DFT results

Al4PAs3 (Cm)
functional: DFT (PBE)
orientationally averaged effective hole mass (harmonic average): 0.254 m_0
VRH shear modulus G: 41.58 GPa
Hill-averaged Young's modulus: 104.4 GPa
isotropic Poisson ratio (VRH): 0.255
empirically predicted hardness H_V: 6.279 GPa

MgAg2SiSe4 (I-4, tetragonal), at the lattice parameters of MgAg2SiS4
functional: DFT (PBEsol)
orientationally averaged effective hole mass (harmonic average): 0.485 m_0

Ru2Ge3 (P-4c2, tetragonal), +1.5% equibiaxial strain in (001), other strain components zero
functional: mBJ
remark: doubtful: the gap is so narrow that the bands may be inverted
orientationally averaged effective hole mass (harmonic average): 0.284 m_0

1T-tin diselenide (P-3m1, trigonal), +1.8% shear, axes [1-100] and [0001]
functional: r2SCAN+D3(BJ)
remark: doubtful
orientationally averaged effective hole mass (harmonic average): 0.948 m_0

SrSnO2 (Cmc2_1, orthorhombic)
functional: r2SCAN+rVV10
orientationally averaged effective hole mass (harmonic average): 0.466 m_0

theta-alumina, +1% [001] uniaxial strain
functional: DFT (PBEsol)
orientationally averaged effective hole mass (harmonic average): 4.104 m_0
ΔE vs. the undeformed cell: 0.748 meV per atom
uniaxial stress (+ tensile, − compressive): 2.714 GPa

SrPbTi2O6 (I-42m), -1% biaxial strain in the (001) plane
functional: DFT (PBEsol)
orientationally averaged effective hole mass (harmonic average): 0.952 m_0
ΔE vs. the undeformed cell: 2.563 meV per atom
average in-plane stress (tensile positive): -3.184 GPa

ZrTi3O8 (Immm), +2% biaxial strain in the (001) plane
functional: GFN1-xTB (tight binding)
orientationally averaged effective hole mass (harmonic average): 0.880 m_0
ΔE vs. the undeformed cell: 8.779 meV per atom
average in-plane stress (tensile positive): 6.870 GPa